Simulation summary

orthorhombic Ac1 O3 Sc1 (Imma, No. 74), Zr-for-Ac substitution (Zr_{Ac}), 1 in 8 | r2SCAN+D3(BJ)-ATM | substitution energy E_sub 3.47 eV
In4GaAl2As7 (Cm) | LDA | calculated highest occupied to lowest unoccupied eigenvalue gap 0.180 eV
trigonal O6 Se1 W1 (P312, No. 149) | RPA@r2SCAN | mixing enthalpy with respect to P6322 SeO₃ and P6322 WO₃ -43.30 meV atom⁻¹
tetragonal Co1 Ni4 (I4/m, No. 87) | MACE-MPA-0 (machine-learned potential) | softest optical mode frequency at q = 0 (negative if unstable) 179.5 cm⁻¹
Fe2Ru3Co4Ni (Pm) | BLYP | density of states within about 0.4 eV of the Fermi energy 1.298 states/eV per atom | spin polarization P close to the Fermi level -5.93 % | largest atomic spin magnetic moment 2.531 μ_B
Y2Ni2Ga (Immm), (010) surface, 7.9 Å film | r2SCAN | density of states within about 0.2 eV of the Fermi energy 0.852 states/eV per atom
rhombohedral ordered Mg₀.₅Hg₀.₅I (112̄0) (R3̄m, No. 166), 12.3 Å film | r2SCAN | calculated E_g^dir 1.833 eV
triclinic Al3 As3 Ga5 P5 (P1, No. 1), neutral interstitial F atom (Fᵢ), 32-atom cell, from the pure elements | r2SCAN | defect formation enthalpy ΔH_f -2.38 eV
orthorhombic Co4 Mo1 Rh1 Ru1 Ta1 (Amm2, No. 38) | MACE-MPA-0 (machine-learned potential) | average volume per atom 12.8 Å³ per atom
monoclinic Al3 In4 Sb7 (Cm, No. 8), Sn-for-Sb substitution (Sn_{Sb}) (site 5 of 7), 1 in 21 | PBEsol+D3(BJ) (remark: doubtful: it includes the strain energy of another functional's geometry) | substitution energy E_sub 0.62 eV
rhombohedral Ba2 Bi1 I1 (101̄0) (R3̄m, No. 166), 13.1 Å film | r2SCAN | specific surface energy 0.64 J/m2
tetragonal Au1 Fe1 Pd2 (P4/mmm, No. 123), neutral interstitial O atom (Oᵢ), 32-atom cell | HSE06 | total magnetic moment per cell 32 μ_B | largest atomic spin magnetic moment 3.573 μ_B